Q: What does r2SCAN give for NbIrZn2 (F-43m)?
A: The 11 component of the elastic stiffness tensor in Voigt notation is 202 GPa, the 12 component of the elastic stiffness tensor in Voigt notation is 194 GPa and the 44 component of the elastic stiffness tensor in Voigt notation is 96.3 GPa.